When a freestanding (101)-oriented tetragonal ZrO2 (P42/nmc) thin film with a thickness of 6 cation layers (indexed on a 3.6 × 3.6 × 5.2 Å cell, with 2 H2O taken up on each face, doped with 2 N for O and 1 O vacancy per 45 Å² cell, dopants in the second cation layer) is calculated with r2SCAN+rVV10 (remark: this method missed its lab check; includes a lasting rearrangement of the host), the segregation energy E_seg relative to the slab center (negative = favorable) is -0.371 eV per N.